Computed values

MS-PBEl run on dinickel boride in Fm-3m, cubic, neutral B monovacancy (V(B)), B-rich limit, 24-atom supercell finished: defect formation enthalpy ΔHf = 2.46 eV
DFT-HSE06 run on Cr2CaBa2O6 in I4/mmm, tetragonal, neutral Cr monovacancy (V(Cr)), 44-atom simulation cell (remark: doubtful) finished: calculated largest gap near EF = 1.761 eV
MS-PBEl run on Zn3PdY3Si2 in P31m, trigonal, neutral Zn-on-Si antisite (Zn(Si)), 27-atom simulation cell finished: D(E) averaged from about 0.4 eV below to about 0.4 eV above EF = 0.446 states/eV per atom
BEEF-vdW run on MgCu2In, (110) film, about 11 Å thick finished: calculated energy gap = 0.00 eV